{"compound": "gas-phase reaction [GaCl2(OAc)]2 → 2 GaCl2(OAc)", "method": "a collision-limit estimate on CCSD(T)//PBE0-D3(BJ)", "remark": "not checked against measurements", "upper-bound log10 k(p→∞) at 200 °C, with k in s⁻¹": 9.2, "upper-bound log10 k(p→∞) at 300 °C, with k in s⁻¹": 11.2, "upper-bound log10 k(p→∞) at 400 °C, with k in s⁻¹": 12.7}
{"compound": "gas-phase reaction BH(NMe2)2 → BH(NMe2) + NMe2", "method": "a collision-limit estimate on ωB97M-V//PBE0-D3(BJ)", "remark": "not checked against measurements", "upper-bound log10 k(p→∞) at 200 °C, with k in s⁻¹": -32.4, "upper-bound log10 k(p→∞) at 300 °C, with k in s⁻¹": -23.2, "upper-bound log10 k(p→∞) at 400 °C, with k in s⁻¹": -16.8}
{"compound": "the gas-phase reaction HfCl4(NMe3) → HfCl4 + NMe3", "method": "a collision-limit estimate on r2SCAN-D4//PBE0-D3(BJ)", "remark": "not checked against measurements", "upper-bound log10 k(p→∞) at 200 °C, with k in s⁻¹": 8.6, "upper-bound log10 k(p→∞) at 300 °C, with k in s⁻¹": 10.4, "upper-bound log10 k(p→∞) at 400 °C, with k in s⁻¹": 11.5}
{"compound": "gas-phase reaction GeF4(NH2Me) → GeF4 + MeNH2", "method": "a collision-limit estimate on ωB97M-V//PBE0-D3(BJ)", "remark": "not checked against measurements", "upper-bound log10 k(p→∞) at 200 °C, with k in s⁻¹": 8.2, "upper-bound log10 k(p→∞) at 300 °C, with k in s⁻¹": 9.9, "upper-bound log10 k(p→∞) at 400 °C, with k in s⁻¹": 11.0}
{"compound": "the gas-phase reaction SOCl2 → SOCl + Cl", "method": "a collision-limit estimate on ωB97M-V//PBE0-D3(BJ)", "remark": "not checked against measurements", "upper-bound log10 k(p→∞) at 200 °C, with k in s⁻¹": -6.6, "upper-bound log10 k(p→∞) at 300 °C, with k in s⁻¹": -2.5, "upper-bound log10 k(p→∞) at 400 °C, with k in s⁻¹": 0.4}
{"compound": "the gas-phase reaction WCl5(OiPr) → WCl4(OiPr) + Cl", "method": "a collision-limit estimate on CCSD(T)//PBE0-D3(BJ)", "remark": "not checked against measurements", "upper-bound log10 k(p→∞) at 200 °C, with k in s⁻¹": -6.7, "upper-bound log10 k(p→∞) at 300 °C, with k in s⁻¹": -2.6, "upper-bound log10 k(p→∞) at 400 °C, with k in s⁻¹": 0.3}
{"compound": "gas-phase reaction AsCl2(hmds) → AsCl2 + hmds", "system": "hmds: bis(trimethylsilyl)amido", "method": "a collision-limit estimate on ωB97M-V//PBE0-D3(BJ)", "remark": "not checked against measurements", "upper-bound log10 k(p→∞) at 200 °C, with k in s⁻¹": -13.1, "upper-bound log10 k(p→∞) at 300 °C, with k in s⁻¹": -7.2, "upper-bound log10 k(p→∞) at 400 °C, with k in s⁻¹": -3.1}
{"compound": "gas-phase reaction [La(iBu)3]2 → 2 La(iBu)3", "method": "a collision-limit estimate on PBE0-D3(BJ)", "remark": "not checked against measurements", "upper-bound log10 k(p→∞) at 200 °C, with k in s⁻¹": 1.8, "upper-bound log10 k(p→∞) at 300 °C, with k in s⁻¹": 4.9, "upper-bound log10 k(p→∞) at 400 °C, with k in s⁻¹": 7.1}
{"compound": "the gas-phase reaction ZrCl(NH2)3 → Zr(NH2)3 + Cl", "method": "a collision-limit estimate on CCSD(T)//PBE0-D3(BJ)", "remark": "not checked against measurements", "upper-bound log10 k(p→∞) at 200 °C, with k in s⁻¹": -38.9, "upper-bound log10 k(p→∞) at 300 °C, with k in s⁻¹": -29.2, "upper-bound log10 k(p→∞) at 400 °C, with k in s⁻¹": -22.4}
{"compound": "the gas-phase reaction CH2Br2 → CH2Br + Br", "method": "a collision-limit estimate on CCSD(T)//PBE0-D3(BJ)", "remark": "not checked against measurements", "upper-bound log10 k(p→∞) at 200 °C, with k in s⁻¹": -12.5, "upper-bound log10 k(p→∞) at 300 °C, with k in s⁻¹": -7.3, "upper-bound log10 k(p→∞) at 400 °C, with k in s⁻¹": -3.7}
{"compound": "gas-phase reaction GaH2(NiPr2) → GaH2 + NiPr2", "method": "a collision-limit estimate on PBE0-D3(BJ)", "remark": "not checked against measurements", "upper-bound log10 k(p→∞) at 200 °C, with k in s⁻¹": -15.7, "upper-bound log10 k(p→∞) at 300 °C, with k in s⁻¹": -9.6, "upper-bound log10 k(p→∞) at 400 °C, with k in s⁻¹": -5.4}
{"compound": "the gas-phase reaction ZrF4(SMe2) → ZrF4 + Me2S", "method": "a collision-limit estimate on ωB97M(2)//PBE0-D3(BJ)", "remark": "not checked against measurements", "upper-bound log10 k(p→∞) at 200 °C, with k in s⁻¹": 9.6, "upper-bound log10 k(p→∞) at 300 °C, with k in s⁻¹": 11.0, "upper-bound log10 k(p→∞) at 400 °C, with k in s⁻¹": 11.9}
{"compound": "gas-phase reaction ZnCl(OSiH3) → ZnCl + OSiH3", "method": "a collision-limit estimate on ωB97M-V//PBE0-D3(BJ)", "remark": "not checked against measurements", "upper-bound log10 k(p→∞) at 200 °C, with k in s⁻¹": -28.8, "upper-bound log10 k(p→∞) at 300 °C, with k in s⁻¹": -20.7, "upper-bound log10 k(p→∞) at 400 °C, with k in s⁻¹": -14.9}
{"compound": "gas-phase reaction InMe2Br → InMeBr + Me", "method": "a collision-limit estimate on CCSD(T)//PBE0-D3(BJ)", "remark": "not checked against measurements", "upper-bound log10 k(p→∞) at 200 °C, with k in s⁻¹": -10.3, "upper-bound log10 k(p→∞) at 300 °C, with k in s⁻¹": -5.3, "upper-bound log10 k(p→∞) at 400 °C, with k in s⁻¹": -1.8}
{"compound": "gas-phase reaction Ti(iPr)4 → Ti(iPr)3 + iPr", "method": "a collision-limit estimate on PBE0-D3(BJ)", "remark": "not checked against measurements", "upper-bound log10 k(p→∞) at 200 °C, with k in s⁻¹": -5.2, "upper-bound log10 k(p→∞) at 300 °C, with k in s⁻¹": -0.8, "upper-bound log10 k(p→∞) at 400 °C, with k in s⁻¹": 2.3}
{"compound": "gas-phase reaction [GaMe2F]2 → 2 GaMe2F", "method": "a collision-limit estimate on PBE0-D3(BJ)", "remark": "not checked against measurements", "upper-bound log10 k(p→∞) at 200 °C, with k in s⁻¹": 2.8, "upper-bound log10 k(p→∞) at 300 °C, with k in s⁻¹": 5.7, "upper-bound log10 k(p→∞) at 400 °C, with k in s⁻¹": 7.8}